DFT results

Cs3IrO5 (I4/mcm) by r²SCAN -> maximum local magnetic moment 0.92 Bohr magnetons
SrCaFe2O5 (Pmc21) by a study of an altermagnet's splitting in HSE06 (with r2SCAN's k-mesh correction) (remark: from a coarse k-mesh) -> average altermagnetic spin splitting (HSE06) 0.013 eV
LaMn3V4O12 (Im-3), double counting: following, kelvin: 600 by PBEsol+DMFT at 600 K, paramagnetic -> band gap of the paramagnetic state from DMFT 0.2 eV, maximum single-axis long-lived local moment of the paramagnetic phase from DMFT 4.0 Bohr magnetons, max. local √⟨m_z²⟩ (DMFT) 4.02 Bohr magnetons
Li6NCl3 (R3m) by r2SCANh -> calculated lowest direct bandgap 2.36 eV, volumetric mass density 1.73 g cm⁻³, decomposition energy (negative if stable) 36 meV/atom
Be2B2O5 (Pna2_1) by evGW0 -> calculated energy gap 11.7 eV
CoMnSiO4 (Cc) by r2SCAN+U -> calculated lowest direct bandgap 3.00 eV
K3Na2Se4I (R-3m) by derived from HSE06 under pressure (with r2SCAN+rVV10's cells and pressures) -> absolute value of the hydrostatic deformation potential of the HSE06 band gap 0.33 eV
Tl4TbTe5 (R-3m) by r2SCAN+rVV10 -> decomposition energy (negative if stable) 59 meV/atom, total DOS at the Fermi energy 0.41 per eV per atom
Y3Ga8 (P6/mmm), spin polarization neglected by r²SCAN -> mean atomic volume 21 Å³/atom
W2Ir6B (P-3m1) by r²SCAN -> mean atomic volume 14 Å³/atom
ThFeP (I41md) by r²SCAN -> E_form -0.9 eV atom⁻¹
InRhO3 (Pnma) by HSE -> calculated lowest direct bandgap 2.24 eV
Pd5SnSi (P4/mmm) by r²SCAN -> volumetric mass density 10.29 g cm⁻³, decomposition energy (negative if stable) -33 meV/atom, atomization energy per atom 4.67 eV atom⁻¹, total DOS at the Fermi energy 0.15 per eV per atom
K2ZnSi (Cmcm) by r²SCAN -> mean atomic volume 31 Å³/atom
B2 TiPt (Pm-3m) by GGA-PBE -> volumetric mass density 12.55 g cm⁻³, decomposition energy (negative if stable) 146 meV/atom, atomization energy per atom 6.19 eV atom⁻¹, total DOS at the Fermi energy 1.40 per eV per atom
Cr5O8 (P-1) by r²SCAN -> E_form -2.4 eV atom⁻¹